DFT results

1. Ag7Pt [Fm-3m]: GGA-PBEsol lowest optical phonon at the zone centre (negative if imaginary) 80.12 cm⁻¹, electron-phonon coupling constant λ 0.089, electrons' mean free path at 300 K 57.71 nm
2. PdPbF6 [R-3m]: HSE mean electron effective mass 0.68 m_e
3. ordered Si0.5Ge0.5 [C2/m]: HSE calculated smallest direct gap 1.422 eV
4. NaPbIrH6 [P3m1]: HSE calculated band gap 2.9 eV
5. Ga4NP2Sb [R3m], at the lattice parameters of Ga4NP2As: r²SCAN density of states within about 0.2 eV of the Fermi level 0.114 states/eV per atom
6. ordered Ge0.7Si0.3 [R3m], +2.4% equibiaxial strain in (11-20): GGA-PBEsol (remark: without LO-TO splitting) highest zone-center phonon frequency 436 cm-1
7. LaAuTe [P4/nmm]: r²SCAN formation energy -1.3 eV/atom
8. MoCu4 [I4/m]: GGA-PBEsol resistivity times mean free path, ρλ (along c) 10.92 10⁻¹⁶ Ω m²
9. Pd5Ag2Cu [I4/mmm]: GGA-PBEsol volume 15 Å³/atom
10. ScAuGe [P6_3mc], uniaxial strain ε = -1% along [11-20]: r²SCAN calculated band gap 0.0 eV
11. PdAuZn [Cm], -1.5% equibiaxial strain in (001): r²SCAN lowest optical phonon at the zone centre (negative if imaginary) 73.41 cm⁻¹
12. CaTi2O4-type MgAl2O4, uniaxial strain ε = +1.5% along [100]: r²SCAN lowest optical phonon at the zone centre (negative if imaginary) 111.1 cm⁻¹, mean electronic relative permittivity 3.101, long-wavelength refractive index (mean over directions) 1.761; vs lab value: unstrained MgAl2O4 (Fd-3m): electronic permittivity = 3 (square of refractive index); unstrained MgAl2O4 (cubic spinel, Fd-3m): refractive index = 1.72 (ceramic)
13. K2SnNbO6 [Fm-3m]: LDA volume 13 Å³/atom
14. SnCSi [Imm2], -1.2% equibiaxial strain in (001): CHGNet 0.3.0 (machine-learned potential) volume 17 Å³/atom
15. In6PAs4Sb [P3m1]: rSCAN volume 29 Å³/atom
16. MgBe5S2Te4 [P3m1], uniaxial strain ε = +1.5% along [0001]: PBEsol+D3(BJ) energy relative to the unstrained cell 1.847 meV/atom, uniaxial stress, positive in tension 1.996 GPa
17. Cu2InScO4 [C2/m]: r²SCAN shear modulus (Hill average) 41.29 GPa, Young's modulus (Hill average) 113.0 GPa, Poisson's ratio (Hill average) 0.368, longitudinal speed of sound in a polycrystal 6.021 km/s, transverse speed of sound in a polycrystal 2.749 km/s
18. CuAu-ordered GaAlAs2 [P-4m2], -0.75% biaxial strain in the (100) plane: HSE calculated smallest direct gap 1.949 eV
19. SrSeO4 [I4_1/a], -2.25% equibiaxial strain in (001): HSE calculated band gap 5.9 eV
20. Ni3InSn2 [Cmmm]: r2SCAN+rVV10 density of states within about 0.4 eV of the Fermi level 0.391 states/eV per atom
21. Ca3YLu2Rh6 [Cmmm]: HSE12 calculated band gap 0.0 eV
22. K2NaCaF6 [Fm-3m], at 6 GPa: GGA-PBEsol density of states within about 0.2 eV of the Fermi level 1.789 states/eV per atom
23. Sc2AuAl3 [R-3m]: HSE (remark: doubtful: it includes the strain energy of another functional's geometry) formation energy -0.7 eV/atom
24. TiV2S4Se2 [P-3m1]: HISS net magnetic moment 0.3 μB/atom